Crystal; Space group; Functional; Remark; Result
Ti2CrFe; Fm-3m; DFT-r2SCAN; doubtful; "density 6.136 g/cc; average nearest-neighbor distance 2.616 Å; lattice parameter a 6.040 Å; average distance from the Ti site to its 8 nearest neighbors 2.616 Å"
Zr2HfGeO8; C2/m; DFT-r2SCAN; -; "density 6.554 g/cc; average nearest-neighbor distance 1.979 Å; lattice parameter a 9.434 Å; unit cell dimension b 6.328 Å; c lattice constant 4.766 Å; β (conventional cell) 90.38 degrees"